crystal & space group & theory & remark & result \\
\hline
AlCrO3 & R-3 & r2SCAN+U & - & density 4.63 g/cm³; energy above competing phases 12 meV/atom \\
B$_{2}$Fe$_{2}$Y & I4/mmm & r2SCAN & the magnetic order is undecided & net magnetic moment 0.59 μB/atom \\
LiMn$_{2}$Si$_{2}$Y & P4mm & r2SCAN & - & density 3.97 g/cm³; energy above competing phases 87 meV/atom; cohesive energy 4.03 eV/atom; states at Fermi level 0.16 per eV per atom \\
Mn$_{4}$Os$_{2}$Te$_{2}$Tl & I4/mmm & r2SCAN & - & volume 20.3 Å³/atom \\